At the r²SCAN+rVV10 level, K3Y2USe6 (C2/m) shows an electron mass (along a) of 0.42 m_e, an electron mass (along b) of 0.42 m_e and an electron mass (normal to the ab plane) of 0.71 m_e.